hafnon (HfSiO₄), nitrogen–phosphorus complex (N_{O}–P_{Si}), charge state +1, Cs symmetry | DFT (r2SCAN) | average P–O bond length over 3 bonds to the defect P 1.538 Å | N-P bond distance at the defect site 1.626 Å | net μ_spin 1 μ_B
hydroxylated monoclinic ZrO2(-111), with 4.5 bridging OH per nm², band of the bend of OH bonded to Hf and Zr (mixed with the bend of OH bonded to Zr; the 3rd highest in wavenumber of 3 such; one mode per cell) at the reacting site after the step O-HfCl3* + H2O → O-HfCl2(OH)* + HCl (earlier: HfCl4 binds at O-H and loses Cl as HCl), 1.3 nm² cell | r2SCAN+rVV10 (remark: the product may have lower forms) | participation of the named motion in the band 52 %
Si(100)-(2×1):H,OH with one of each on every dimer and all OH along the same edge of the row, Cl atom (bonded to In; one of 3 alike) of intact adsorbed InCl3, coverage = 0.85/nm2 | r2SCAN ΔSCF on r2SCAN+rVV10 geometries (remark: not checked against measurements; the surface is metastable, as it has a lower form) | initial-state contribution to the Cl 2p3/2 core-level shift relative to Cl bonded to In in gas-phase InCl₃ -1.08 eV
amorphous multicomponent oxide with In, Ga and Zn cations in a mole ratio of 2:1:3, Ga atom (bonded to 4 O; to 5 O without the defect; 2.44 Å from the defect) at an O vacancy (charge +2; the missing O was bonded to 2 Ga and 2 Zn; nearest metals Ga at 2.1 Å, Zn at 2.2 Å, Zn at 2.4 Å, Ga at 2.4 Å and Zn at 3.2 Å) | HSE06 on r2SCAN geometries (remark: such values missed their lab check; a learned potential made the glass) | gallium-71 quadrupolar coupling C_Q 31.5 MHz